First-principles data

Crystal	Space group	Case	Theory	Remark	Result
CdSnO3	Pnma	Bi substituting for Cd, 1 in 8	r2SCAN+rVV10	doubtful: it includes the strain energy of another functional's geometry	substitution energy E$_{sub}$ 1.5 eV
CrCoB	Fmmm	-	DFT-PBEsol	-	atomic volume 9 A^3/atom
sodium diselenide	P6$_{3}$/mmc, No. 194	-	DFT-PBEsol	-	bulk modulus K 25 GPa
TaWMo$_{2}$	Imm2, No. 44	-	HSE03	-	near-Fermi-level density of states (DOS, window half-width ≈ 0.4 eV) 0.388 states/eV per atom
RhPt$_{4}$	R$\bar{3}$m, No. 166	(0001) surface plane, film 11.2 angstroms in thickness	DFT-HSE06	-	near-Fermi-level density of states (DOS, window half-width ≈ 0.2 eV) 0.964 states/eV per atom
Bi$_{2}$InSbSTe$_{5}$	Pm, No. 6	-	mBEEF	-	computed electronic band gap 0.4 eV
RhPdAs	-	(10-10) film, about 11 Å thick (on the ordered crystal's own axes), with Pt for the outermost Pd	HISS	-	computed electronic band gap 0.0 eV
LaSc$_{2}$Ga$_{4}$	Immm, No. 71	(100) surface plane, film 10.2 angstroms in thickness	PET-MAD-S 1.6 (machine-learned potential)	-	surface energy 1.4 J/m^2
Ga$_{2}$S$_{2}$Te	I4$_{1}$md, No. 109	phosphorus-on-sulfur substitution (PS), 1/12 substitution	DFT-r2SCAN	doubtful	total spin moment m$_{s}$ of the cell 0.333 μB; maximum atom-resolved spin moment 0.071 μB
Ca$_{3}$SiO	Imma, No. 74	sulfur-on-silicon substitution (SSi), 1/6 substitution	DFT-PBEsol	-	substitution energy E$_{sub}$ -0.6 eV
Fe$_{4}$PtNi$_{3}$	R3m, No. 160	(11$\bar{2}$0) surface plane, film 6.4 angstroms in thickness	DFT-r2SCAN	doubtful: the cells may differ in a second way, such as a distortion that only some of them made, so their differences needn't come from the stated change	net magnetization 1.9 Bohr magnetons per atom
Na$_{2}$LiRhH$_{6}$	Fm$\bar{3}$m, No. 225	neutral sodium monovacancy (VNa), supercell of 40 atoms	DFT-r2SCAN	-	computed widest band gap in the vicinity of the Fermi level 2.810 eV; computed HOMO-LUMO gap 0.000 eV